amorphous mixed oxide of indium, gallium and zinc in the atomic proportions 3:1:1, Zn atom (neighbours O at 1.89, 1.95 and 1.99 Å; H at 1.76 Å; nearest metal Zn at 2.77 Å; 1.76 Å from the defect) at an O vacancy with one H 3.6 Å away (charge -1; as H on metal; the missing O was bonded to 2 In and 1 Zn; the metals nearest to the vacant site are In at 1.6 Å, In at 2.1 Å, In at 2.2 Å, Zn at 2.6 Å and Zn at 3.1 Å)
functional: HSE06 ΔSCF on r²SCAN geometries
remark: not checked against measurements; a learned potential made the glass; it may ionize in a larger cell; metals trap two of the electrons, and in HSE06 such forms are almost never as stable as charge +1; without the cell's charged background, about 0.2 eV higher per unit of positive charge
core-level Zn 2p binding-energy shift (relative to its element's mean in the defect-free film): 0.90 eV

bond scission step SiH2I2* → SiH2I* + I* on the Co/Si-terminated (100) facet of CoSi decorated with Co adatoms at 20.5 nm⁻², surface cell area 1.17 nm²
functional: optB88-vdW//rev-vdW-DF2
remark: not checked against measurements; an adsorbed state may be short-lived; it may split as it lands
reaction energy (each species adsorbed separately): -2.36 eV

hydroxylated α-cristobalite SiO2(101) with 4.9 single silanols per nm², reaction O-SiH2Me* + O3 → O-SiHMe(OOOH)* (oxidant's insertion; following O-H* + SiH3Me → O-SiH2Me* + H2; the grafted Si is bonded to one O of the surface), 1.63 nm² surface cell
functional: transition-state theory on rev-vdW-DF2//r²SCAN+rVV10
remark: not checked against measurements; its electronic state is in doubt; one determinant describes ozone poorly
log10 of the rate of crossing the barrier in s⁻¹ (from the gas at 1 Torr, per free site, 100 °C): 3.1
log10 of the rate of crossing the barrier in s⁻¹ (from the gas at 1 Torr, per free site, 200 °C): 2.7
log10 of the rate of crossing the barrier in s⁻¹ (from the gas at 1 Torr, per free site, 300 °C): 2.5
log10 of the rate of crossing the barrier in s⁻¹ (from the gas at 1 Torr, per free site, 400 °C): 2.4
log10 of the rate constant of crossing the barrier in s⁻¹ (from the adsorbed state, 100 °C): 9.9
log10 of the rate constant of crossing the barrier in s⁻¹ (from the adsorbed state, 200 °C): 10.1

reaction Ru(acac)2(CO)2* + H* → Ru(acac)(CO)2* + Hacac* on Al-terminated RuAl(100), Hacac: acetylacetone (enol), acac: acetylacetonate
functional: RPBE//rev-vdW-DF2
remark: this method puts whole depositions too far uphill
reaction energy (each species adsorbed separately): -1.52 eV